HfO2 (space group Pca21), Al on Hf's site next to F on O's site, charge -1, spin 1/2, on the O site with 3 Hf at a mean 2.10 Å, about C1 symmetry, nucleus: Hf with 7 O at 2.06 to 2.27 Å, 3.46 Å from the atom with the most spin
functional: DD-PBE0 on HSE06 geometries
remark: this charge is never the stable one; the electron may be partly the host's own
Voronoi spin population of the atom: 0.061 electrons

m-ZrO2, Ir_Zr, charge 0, spin 1/2, about C1 symmetry, nucleus: Zr with 7 O at 2.05 to 2.26 Å, 3.2 Å from the atom with the most spin
functional: HSE06
Voronoi spin population of the atom: 0.002 electrons
integrated s spin density inside the atomic PAW sphere: 0.002 electrons
p-projected spin magnetization within the atom's PAW sphere: 0.001 electrons

HfZrO4 (space group Pc), C on O's site next to Ta on Hf's site, polar orthorhombic phase, Hf and Zr in alternate (001) planes, charge 0, spin 1/2, on the O site with 2 Hf and 1 Zr at a mean 2.11 Å, about C1 symmetry, nucleus: Hf with 6 O at 2.05 to 2.25 Å and 1 C at 2.23 Å, 2.23 Å from the atom with the most spin
functional: PBEsol on HSE06 geometries
remark: this charge is never the stable one
Voronoi spin population of the atom: 0.006 electrons

wurtzite AlN (space group P63mc), B on Al's site next to C on N's site, charge +2, spin 1/2, about Cs symmetry, nucleus: N with 1 B at 1.51 Å and 3 Al at 1.92 to 2.00 Å, 2.57 Å from the atom with the most spin, mean of 2 alike
functional: r2SCAN on HSE06 geometries
Voronoi spin population of the atom: 0.027 electrons